Simulation summary

When an ultrathin sheet of Bi2Sb2S3Te3 is calculated with HSE06@PBE, the theoretical widest band gap in the vicinity of the Fermi level is 1.201 eV and the theoretical E_LUMO − E_HOMO is 1.201 eV.
When the Sb_Ge defect in GeSi3 in P-3m1, #164 (site fraction 1/8) is calculated with DFT (PBE), the theoretical widest band gap in the vicinity of the Fermi level is 0.221 eV and the theoretical E_LUMO − E_HOMO is 0.000 eV.
We ran DFT (r2SCAN) on HfTiO4 (hafnium titanate) in I-4m2, #119 (ε_biaxial = -1.6%, strain plane (001)) and found that its theoretical widest band gap in the vicinity of the Fermi level is 2.801 eV and its theoretical E_LUMO − E_HOMO is 2.801 eV. Experimentally, HfTiO4 (orthorhombic, Pbcn) has an optical gap of 3.42 eV (film, as deposited, indirect allowed transition, XPS Hf:Ti 0.48:0.52, optical absorption).
We ran r2SCAN+rVV10 on WMo3S5Se3 in Pm, #6 and found that its theoretical widest band gap in the vicinity of the Fermi level is 0.830 eV and its theoretical E_LUMO − E_HOMO is 0.830 eV.
When the neutral V_S defect (site 2 of 3) in a sheet of W4SeS7 (36-atom supercell) is calculated with DFT (PBE), the theoretical widest band gap in the vicinity of the Fermi level is 1.340 eV and the theoretical E_LUMO − E_HOMO is 1.340 eV.
When the As_O defect (site 2 of 3) in orthorhombic tridymite (silica) in C2221, #20 (12.5% As doping) is calculated with HSE06@PBE, the theoretical widest band gap in the vicinity of the Fermi level is 2.102 eV, the theoretical E_LUMO − E_HOMO is 2.079 eV, the net spin magnetic moment per cell is 1 μ_B and the maximum site-projected spin moment is 0.329 μ_B. When undoped SiO2 (phase not stated) is measured, the band gap is 9.0 eV (300 K).
We ran HSEsol on WMo3S8 in Imm2, #44 and found that its theoretical widest band gap in the vicinity of the Fermi level is 1.416 eV and its theoretical E_LUMO − E_HOMO is 1.416 eV.
We ran hybrid DFT (HSE06) on Mg3CdS4 in R3m (under -1.5% of biaxial strain in the (111) plane) and found that its theoretical widest band gap in the vicinity of the Fermi level is 3.845 eV and its theoretical E_LUMO − E_HOMO is 3.845 eV.
When a neutral O vacancy (2-fold site) in NaH6Al3Se2O14 in R-3m (26-atom cell) is calculated with HSE06@PBE, the theoretical widest band gap in the vicinity of the Fermi level is 5.179 eV and the theoretical E_LUMO − E_HOMO is 5.179 eV.
We ran rev-vdW-DF2 on the neutral V_Sn defect in SnPbO2 in P4/nmm, #129 (32-atom supercell) and found that its theoretical widest band gap in the vicinity of the Fermi level is 0.830 eV and its theoretical E_LUMO − E_HOMO is 0.000 eV.
When ZnZrO3 in R3c is calculated with PBE0@PBE, the theoretical widest band gap in the vicinity of the Fermi level is 6.356 eV and the theoretical E_LUMO − E_HOMO is 6.356 eV.
When wurtzite magnesium telluride in P63mc, #186 is calculated with r2SCAN+D4, the theoretical widest band gap in the vicinity of the Fermi level is 3.050 eV and the theoretical E_LUMO − E_HOMO is 3.050 eV. As measured, MgTe (P63mc) has a band gap of 3.49 eV (β, wurtzite, direct).